Simulation summary

1. monoclinic ScSb3SeTe5 (No. 8), 2D form, layer number N = 1: SevenNet-0+D3(BJ) (machine-learned potential) cleaving energy 0.40 J/m^2
2. tetragonal Ba2Mg (No. 140), neutral Ba vacancy (VBa), 24 atoms per supercell: RPBE density of states N(E) averaged over approximately E_F ± 0.4 eV 1.209 states/eV per atom